Computed values

| compound | symmetry | case | theory | remark | result |
|---|---|---|---|---|---|
| V3WAl2C2 | P3m1 | - | HSE | doubtful: it includes the strain energy of another functional's geometry | heat of formation -0.5 eV atom⁻¹ |
| tetragonal Hf$_2$Fe$_2$Zn | P4/mbm, no. 127 | neutral Zn vacancy defect (VZn), 30-atom cell | r²SCAN | - | DOS within ~0.4 eV of E$_F$ 0.800 states/eV per atom; spin polarization around the Fermi energy -9.72 %; net μ$_{spin}$ per cell 20.51 μ_B; maximum local spin moment 2.298 μ_B |
| tetragonal MnAu$_2$Al | P4/mmm, no. 123 | - | PBEsol+DMFT | not the ground state | highest long-lived on-site d-electron moment in the paramagnetic (PM) phase 3.681 μ_B; largest instantaneous d-shell moment m$_{inst}$ 3.787 μ_B |
| orthorhombic Ag$_5$Al (010) surface | Cmmm, no. 65 | 18.1 Å film | SOGGA | doubtful | DOS within ~0.2 eV of E$_F$ 0.307 states/eV per atom |
| rhombohedral LaAgSeTe (11-20) surface | R-3m, no. 166 | 4.7 Å film | GGA-PBEsol | - | surface formation energy 0.4 J/m^2 |
| cubic ScNi$_4$Au | F-43m, no. 216 | - | OFR2 | - | DOS within ~0.4 eV of E$_F$ 1.084 states/eV per atom |
| Cu3Al4 | R3m | - | GGA-PBEsol | without LO-TO splitting | ω$_{max}$(Γ) 313 1/cm |
| tetragonal VMo$_2$ | I4/mmm, no. 139 | neutral H at an interstitial site ($\mathrm{H_{i}}$), 27-atom cell | r²SCAN | - | maximum change in position of a host atom 0.083 Å |
| orthorhombic Rb$_2$PdF$_3$Cl (110) surface | Amm2, no. 38 | 3.5 Å film | HISS | - | theoretical lowest direct band-gap energy E$_{dir}$ 5.399 eV |
| monoclinic ordered Ga$_{0.8}$Al$_{0.2}$P$_{0.6}$As$_{0.4}$ | Cm, no. 8 | neutral antisite Al on the As sublattice (AlAs) (next to 2 Al and 2 Ga), 30-atom cell | r²SCAN | doubtful: the moment doesn't fit the electron count, so bands are partly filled on this k-mesh | theoretical widest DOS gap near the Fermi level E$_F$ 0.574 eV; theoretical E$_{LUMO}$ − E$_{HOMO}$ 0.000 eV |
| hexagonal TiIrGe | P-62m, no. 189 | - | GGA-PBEsol | - | DOS within ~0.4 eV of E$_F$ 0.697 states/eV per atom |
| LaBi2Sb2 | Cmcm | (100) surface, 4.5 Å film | HSE | - | work function φ 3.6 eV |
| VZnGa2 | - | (100) film, about 9 Å thick, with Ti for the outermost V | PBEsol+DMFT | - | highest long-lived on-site d-electron moment in the paramagnetic (PM) phase 0.925 μ_B; largest instantaneous d-shell moment m$_{inst}$ 2.144 μ_B; m*/m$_{band}$ 1.520 |
| V5Au | Cmmm | (100) surface, 6.5 Å film | HSE | - | work function φ 4.8 eV |
| zinc blende ZnTe | - | W dopant on a Zn site (WZn), 1 in 16 | vdW-DF-cx | doubtful: it includes the strain energy of another functional's geometry | energy of substitution 4.8 eV |
| MgF2 | Pbcn | (010) surface, 11.1 Å film | WC | - | EA 1.7 eV |
| LaPd9In2 | P4/mmm | neutral Pd vacancy (site 1 of 4), 24-atom cell, from the pure elements | r²SCAN | - | defect formation energy 1.2 eV |
| rhombohedral Ti$_2$AlC (11-20) surface | R3m, no. 160 | 7.6 Å film | HSE | - | DOS within ~0.2 eV of E$_F$ 0.435 states/eV per atom |
| rhombohedral ordered Rb$_2$S$_{0.5}$Se$_{0.5}$ | R-3m, no. 166 | - | HSE | - | mean atomic volume 41 A^3/atom |
| rhombohedral FeIr$_2$Pd (11-20) surface | R3m, no. 160 | 8.1 Å film | MACE-MPA-0 (machine-learned potential) | - | surface formation energy 2.4 J/m^2 |
| monoclinic BaCdTiSe$_4$ | P2$_1$/m, no. 11 | - | GGA-PBEsol | - | heat of formation -1.1 eV atom⁻¹ |
| orthorhombic SrPtIn$_4$ (110) surface | Cmcm, no. 63 | 4.4 Å film | r²SCAN | - | surface formation energy 0.8 J/m^2 |
| Y5Te | P4/mmm | - | GGA-PBEsol | - | DOS within ~0.2 eV of E$_F$ 1.387 states/eV per atom; Hill shear modulus 25.34 GPa; VRH Young's modulus 64.54 GPa; stiffness matrix element C11 91.94 GPa; stiffness matrix element C12 26.65 GPa; stiffness matrix element C13 38.99 GPa |
| tetragonal ordered Zr$_{0.5}$Ti$_{0.5}$PtPd$_2$ | P4/mmm, no. 123 | - | optB88-vdW | doubtful: the average over energy may be far from the value at the Fermi level itself, and can even change the other way | DOS within ~0.4 eV of E$_F$ 0.585 states/eV per atom |